Task: estimate the HSE06 result for S5 Te1 W3 (#12).
Answer: calculated band gap 1.24 eV

Task: estimate the DD-RSH-CAM with spin-orbit coupling result for Si1 Te3 Y1 (#2).
Answer: calculated band gap 1.92 eV